compound; system; functional; remark; O 1s core-level binding energy shift relative to the O average in the defect-free film [eV]
amorphous InGaZnO4; O atom (neighbours Zn at 1.95 Å (which has 4 O), Zn at 1.97 Å (4 O), In at 2.14 Å (6 O), In at 2.28 Å (6 O)), defect-free, quenched sample 2; HSE06 ΔSCF on r2SCAN geometries; "not checked against measurements; a learned potential made the glass"; -0.46